DFT (r2SCAN) run on Rb2Pd3US6 (space group Fmmm) finished: elastic constant (C44) = 14.1 GPa, elastic constant (C55) = 5.8 GPa, elastic constant (C66) = 11.4 GPa
hybrid DFT (HSE06) run on Sr6Fe(CN2)2N3 (space group No. 18) finished: calculated band gap = 1.68 eV
DFT (r2SCAN) run on Nb3Fe8Pt (space group No. 156) finished: elastic constant (C11) = 302 GPa, elastic constant (C12) = 122 GPa, elastic constant (C13) = 97.0 GPa, elastic constant (C33) = 288 GPa, elastic constant (C44) = 67.9 GPa, elastic constant (C14) = -1.0 GPa
DFT (r2SCAN) run on MgAg2Au (space group No. 123) finished: resistivity times mean free path along worst axis = 9.99 ×10⁻¹⁶ Ω m²
DFT (r2SCAN) run on Au14SnAs (space group No. 38) finished: mean Bader charge (Au) = -0.06 e, mean Bader charge (Sn) = 0.84 e, mean Bader charge (As) = 0.06 e
r2SCAN+U run on RaFeRuO6 (space group No. 149) finished: formation energy = -1.64 eV per atom
r2SCAN+rVV10 run on C4H2O4 (space group P21/m) finished: volume = 9.3 Å³ per atom
DFT (r2SCAN) run on Ni5SbP (space group P4/mmm) finished: log moment slope with log volume = 7.77, hydrostatic bulk modulus = 193 GPa
DFT (r2SCAN) run on YIn2 (space group Cmmm) finished: formation energy = -0.57 eV per atom
r2SCAN+rVV10 run on Na4La3NpTe8 (space group No. 166), 237Np nuclear gamma resonance (NGR) spectrum finished: isomer shift against NpAl2 (Np) = 24 mm/s
r2SCAN+rVV10 run on Y6SiTe3S2 (space group No. 12) finished: absorption of a small sphere in water (400 to 700 nm) = 18 μm²/μm³, absorption of a small sphere in water (700 to 1350 nm) = 13 μm²/μm³
DFT (r2SCAN) run on K3Hg2SbO6 (space group No. 12) finished: electron effective mass = 0.52 electron masses